YAu$_{8}$Al$_{2}$ (110) surface (space group C2/m, #12), film thickness 4.0 Å
functional: HSE
remark: doubtful: it includes the strain energy of another functional's geometry
surface energy: 0.92 J/m^2

Y$_{6}$Au$_{5}$Sn (010) surface (space group Cmmm, #65), film thickness 15.2 Å
functional: HISS
density of states within about 0.2 eV of the Fermi energy: 0.436 states/eV per atom

Ni$_{5}$Ge (100) surface (space group C2/m, #12), film thickness 3.7 Å
functional: r2SCAN+rVV10
WF: 4.13 eV

CoPt3Ni2 (space group Cmmm), (010) surface, 17.0 Å film
functional: r²SCAN
density of states within about 0.2 eV of the Fermi energy: 0.979 states/eV per atom
spin polarisation of the electronic states near the Fermi level: -65.33 %
maximum site-projected spin moment: 2.256 μ_B

ScAlN$_{2}$ (space group Pm, #6), neutral nitrogen vacancy (site 1 of 8), 32-atom simulation cell
functional: r²SCAN
calculated gap between the highest occupied and lowest unoccupied levels: 0.000 eV

AgCuNiSn (space group R-3m, #166), neutral tin vacancy (next to 6 Cu and 2 Ni), 32-atom simulation cell
functional: HSE
density of states within about 0.4 eV of the Fermi energy: 0.294 states/eV per atom

V2Cr2GaSe8 (space group Imm2), (110) surface, 15.1 Å film
functional: HSEsol
maximum site-projected spin moment: 3.101 μ_B

InGaO$_{2}$ (10-10) surface (space group R-3m, #166), film thickness 3.5 Å
functional: r²SCAN
average nearest-neighbor distance ⟨d$_{NN}$⟩: 1.979 Å
separation of the film's two opposite outermost atomic planes: 4.446 Å
shortest nearest-neighbor distance: 1.886 Å

scandium sesquisulfide (010) surface (space group Fddd, #70), film thickness 10.3 Å
functional: HISS
calculated minimum direct band gap: 2.648 eV
observed: bulk Sc2S3 (Fddd): band gap 2.8 eV

Y$_{5}$CS$_{5}$ (space group P-1, #2)
functional: r²SCAN
lattice parameter a: 5.450 Å
cell parameter along the b axis: 6.723 Å
lattice constant c: 7.668 Å

NbRhNi (space group Amm2, #38)
functional: r2SCAN+rVV10
formation energy from the elements: -0.36 eV atom⁻¹

TiNbW4N6 (space group Pmm2), phosphorus substituting for nitrogen (site 1 of 4), 1 in every 12 substituted
functional: v2-sregTM
density of states within about 0.4 eV of the Fermi energy: 0.417 states/eV per atom

BaLaBi (space group I4/mmm)
functional: MACE-MPA-0 (machine-learned potential)
incompressibility: 26 GPa

Bi$_{4}$Se$_{3}$S$_{5}$ (space group Cm, #8)
functional: r2SCAN0
calculated energy gap: 2.39 eV

SnGe (space group P2$_{1}$, #4), neutral tin vacancy (site 3 of 3), 24-atom simulation cell, Sn-rich chemical potentials
functional: PBEsol+SOC
remark: doubtful: it includes the strain energy of another functional's geometry
formation energy: 1.67 eV

HfPdSi$_{2}$ (010) surface (space group Pmc2$_{1}$, #26), film thickness 7.0 Å
functional: r²SCAN
average nearest-neighbor distance ⟨d$_{NN}$⟩: 2.511 Å
separation of the film's two opposite outermost atomic planes: 5.933 Å
shortest nearest-neighbor distance: 2.474 Å